Calculated properties

aqueous cleavage of the Zn-O bond of Zn(OH)(H2O)2-OZn(OH)(H2O)2 (a cluster model of an oxide of In, Ga, Zn or Sn, such as IGZO or ITO) by water (helped by NH3), reactants plus 3 explicit H2O, etchant conc. 1 M, hydrolysis route; ωB97M-V/SMD//B3LYP-D4 (remark: this method missed its lab check; the metal has fewer neighbors than in many solids, so may react far more easily than its film; the metal may hold too few waters; ωB97M-V's barriers on metals are below measured ones; forms with a further bridge, which can be much lower, were left out); Δ‡G at 25 °C (greatest increase from the reactants or any preceding local minimum, counting those off the path) 57.3 kJ mol⁻¹; log10 of the per-bond transition state theory rate in s⁻¹ at 25 °C in 1 M etchant 2.8